DFT results

aqueous-phase [Zn(C$_2$H$_4$NO$_2$)$_3$]−, octahedral, singlet, ligand bound by 3 amine N and 3 carboxyl O; ligand, in any protonation state: glycinate | B3LYP-D4/C-PCM with 12 explicit outer waters | average Zn–N(amino) bond distance 2.148 angstrom | Zn–O(ligand carboxyl) bond distance (mean) 2.166 angstrom | number of hydrogen bonds donated to outer-sphere water molecules 4 | n$_{HB}$ accepted from outer-shell waters 8